{"formula": "uncovered (110) face of molybdenum", "case": "surface Mo atom (bonded to H and 10 Mo, and to C and Al of the adsorbate; 0.2 Å above the adsorbate-free surface's top heavy atom) beside intact adsorbed AlMe2(OiPr), adsorbed at an areal density of 0.89/nm²", "xc": "PBEsol ΔSCF on r²SCAN+rVV10 geometries", "remark": "its lab check passed, but had no case like this; at best metastable, as a reacted form is lower", "Mo 3d5/2 BE (vs. EF, one-point calibration to experiment) [eV]": 227.90, "Mo 3d5/2 core-level shift with respect to the substrate line [eV]": 0.00}